Calculated properties

When an isolated pair of neutral Ta and Hg atoms (lowest electronic state found, head-on collision, by centre-of-mass energy) is calculated with scalar-relativistic ωB97M-V (remark: not checked against measurements; lacks spin-orbit coupling, which matters here), the minimum approach distance at an energy of 1 eV is 2.349 Å, the minimum approach distance at an energy of 3 eV is 2.129 Å, the minimum approach distance at an energy of 10 eV is 1.842 Å, the minimum approach distance at an energy of 30 eV is 1.559 Å and the minimum approach distance at an energy of 100 eV is 1.262 Å.
When a free pair of neutral iron and tungsten atoms (collision: head-on, energy: CM frame, electronic state: lowest found) is calculated with scalar-relativistic CCSD(T) (remark: not checked against measurements), the minimum approach distance at an energy of 300 eV is 0.840 Å, the minimum approach distance at an energy of 1000 eV is 0.637 Å and the minimum approach distance at an energy of 3000 eV is 0.4625 Å.
We ran scalar-relativistic CCSD(T) on an isolated pair of neutral Sc and Fe atoms (lowest electronic state found, head-on collision, by centre-of-mass energy) (remark: not checked against measurements; a point of its curve is missing; less sure, as one determinant describes the pair poorly) and found that its minimum approach distance at an energy of 3 eV is 1.459 Å.